DFT results

1. K$_2$SrCd$_2$O$_4$ (C2/m): OFR2 conduction-band effective mass 0.43 m_0